With r2SCAN, we obtain for ScGeSi in Cmcm a volume of 17.7 Å³ per atom.
Calculations on monoclinic CrSb7As24Te48 in Cm with HSE06 yield a calculated bandgap of 0.60 eV.